Calculated properties

Calculations on intermetallic YScPd4Sn2 [R-3m, No. 166] with r²SCAN yield a DOS within ~0.4 eV of E_F of 0.460 states/eV per atom.